* the reaction Si(CH3)2(OC(CH3)(CHC(CH3)(O)))* → Si(CH3)(OC(CH3)(CHC(CH3)(O)))* + CH3* on Ru(0001): r2SCAN+rVV10//rev-vdW-DF2 (remark: not checked against measurements) reaction energy (each species adsorbed separately) -0.48 eV